LDA gives a neutral In self-interstitial (Inᵢ) in hexagonal AlInO₃ (space group P6₃/mmc) (cell size N_atoms = 30) (remark: doubtful: the moment doesn't fit the electron count, so bands are partly filled on this k-mesh) a calculated largest gap near EF of 0.811 eV and a calculated energy gap between occupied and unoccupied states of 0.000 eV.